Calculated properties

Calculations on rhombohedral tungsten disulphide (-3.6% biaxial strain in the (0001) plane) with PBE+D3(BJ) yield a strain perpendicular to the (0001) plane of 1.848 %.
With PBE+D3(BJ), we obtain for ReMoS2Te2 (P3m1) (-1% biaxial strain in the (0001) plane) a strain perpendicular to the (0001) plane of 0.618 %.